1. orthorhombic Co6GeB2 in Immm: r2SCAN worst-axis ρ0λ 16.1 ×10⁻¹⁶ Ω m², charge-current spin polarization Pj 67 %
2. tetragonal MnNi9Cu2 in P4/mmm: r2SCAN worst-axis ρ0λ 9.48 ×10⁻¹⁶ Ω m², charge-current spin polarization Pj 53 %
3. monoclinic VNi6Ir2 in C2/m: r2SCAN worst-axis ρ0λ 11.8 ×10⁻¹⁶ Ω m², charge-current spin polarization Pj -3 %
4. orthorhombic MgNiGa4 in Cmcm: r2SCAN worst-axis ρ0λ 17.3 ×10⁻¹⁶ Ω m²
5. orthorhombic La3O2N in Fddd: r2SCAN worst-axis ρ0λ 14.9 ×10⁻¹⁶ Ω m²
6. RhPtSb6 in C2/m: r2SCAN+rVV10 worst-axis ρ0λ 36.6 ×10⁻¹⁶ Ω m²
7. Pd5AlSn in P4/mmm: r2SCAN worst-axis ρ0λ 17.3 ×10⁻¹⁶ Ω m²
8. Ti2RhAu in P4/mmm: r2SCAN worst-axis ρ0λ 11.2 ×10⁻¹⁶ Ω m²
9. La3Ag8Al3 in C2/m: r2SCAN worst-axis ρ0λ 31.3 ×10⁻¹⁶ Ω m²
10. tetragonal Ca2Ru2SnSi in P4mm: r2SCAN worst-axis ρ0λ 87.0 ×10⁻¹⁶ Ω m²
11. tetragonal Ba2PdAu3Al4 in P-4m2: r2SCAN worst-axis ρ0λ 28.9 ×10⁻¹⁶ Ω m²
12. rhombohedral Sr4MgGa2 in R-3m: r2SCAN worst-axis ρ0λ 42.9 ×10⁻¹⁶ Ω m², charge-current spin polarization Pj -12 %
13. orthorhombic Sr3IrZn in Pmmn: r2SCAN worst-axis ρ0λ 34.2 ×10⁻¹⁶ Ω m²
14. FeCoB in Pmma: r2SCAN worst-axis ρ0λ 20.4 ×10⁻¹⁶ Ω m², charge-current spin polarization Pj 40 %
15. orthorhombic BaRu2Ga3 in Cmcm: r2SCAN worst-axis ρ0λ 26.3 ×10⁻¹⁶ Ω m²
16. tetragonal Pd8Sb in I4/mmm: r2SCAN worst-axis ρ0λ 9.82 ×10⁻¹⁶ Ω m²